HfO2 in Pca21, La on Hf's site next to Si on Hf's site, charge 0, spin 1/2, about C1 symmetry, nucleus: Hf with 7 O at 2.06 to 2.20 Å, 2.14 Å from the atom with the most spin by HSE (remark: a lower, rearranged state exists; the electron may be partly the host's own; the isotropic part lacks core polarization) -> principal ¹⁷⁷Hf hyperfine value (smallest in size) -13.2 MHz, principal ¹⁷⁷Hf hyperfine value (middle in size) -13.8 MHz, principal ¹⁷⁷Hf hyperfine value (largest in size) -15.1 MHz